Calculated properties

SevenNet-0 (machine-learned potential) run on hcp Ag [P63/mmc], (0001) surface, 11.8 Å film finished: γ_surf = 0.72 J m-2 [experiment: Ag (Fm-3m): mean surface energy = 1.14 J/m²]